First-principles data

With r²SCAN+rVV10, we obtain for Sr6NiRh [C2/m, #12] a second-order elastic constant C11 of 38.6 GPa, a second-order elastic constant C12 of 8.7 GPa, a second-order elastic constant C13 of 12.4 GPa, a second-order elastic constant C22 of 26.4 GPa, a second-order elastic constant C23 of 8.3 GPa and a second-order elastic constant C33 of 35.7 GPa.
With r²SCAN, we obtain for Li2AgZrF8 [I-4] an energy separation between the spin-up and spin-down valence-band maxima of 0.30 eV.
With HSE06, we obtain for C4HN5 [P21/c] a calculated smallest direct band-gap energy Eg,dir of 5.10 eV and a calculated electronic band gap Eg with SOC included of 5.10 eV.
With r²SCAN, we obtain for Cu2RhSn [P4/mmm, #123] a Cu 3d orbital occupancy per atom of 9.7, an occupied Cu 3d band centre relative to EF of -3.36 eV, a Rh 4d orbital occupancy per atom of 8.6, an occupied Rh 4d band centre relative to EF of -2.76 eV, a Sn 5s orbital occupancy per atom of 1.4 and an occupied Sn 5s band centre relative to EF of -8.63 eV.
With r²SCAN, we obtain for La2Co2PdP4 [P-4m2, #115] a mean Bader basin volume V_Bader of La of 19.6 Å³, a mean Bader basin volume V_Bader of Co of 12.0 Å³, a mean Bader basin volume V_Bader of Pd of 18.5 Å³ and a mean Bader basin volume V_Bader of P of 18.8 Å³.
Calculations on ordered IrGa0.2Al0.8 [P4/mmm, #123] with r²SCAN yield an absorption cross section per particle volume (C_abs/V) for a small sphere immersed in water, 400 to 700 nm of 15 μm²/μm³ and an absorption cross section per particle volume (C_abs/V) for a small sphere immersed in water, 700 to 1350 nm of 6.3 μm²/μm³.
With r²SCAN+U, we obtain for Li2MnSnCl6 [R3, #146] a volume of 22.6 Å³ per atom.
With r²SCAN+U, we obtain for CaPuTi2O6 [Pc, #7] a magnitude of the Pu spin magnetic moment with spin-orbit coupling of 4.21 μB.
With r²SCAN, we obtain for Mg8Rh2Ga [C2/m, #12] a g(EF) of 0.29 per eV per atom.
With r²SCAN, we obtain for CaV2O6·4H2O [P-1] a me* of 8.80 m_0.
With r²SCAN+rVV10, we obtain for CH7N5O3 [P-1, #2] a splitting of the top two valence bands of 0.01 eV.
With r²SCAN, we obtain for Ba6Ir2Au [P-31m, #162] a bare Drude plasma energy of 1.99 eV, a lowest unscreened intraband plasma energy over electric-field directions of 1.81 eV, a lowest plasmon energy of 7.85 eV, a LSPR quality factor −ε′/ε″ (λ = 633 nm) of 0.01, an opaque-surface solar absorptance α_sol of 58 % and a visible light transmission (VLT) through a 10 nm film of 45 %.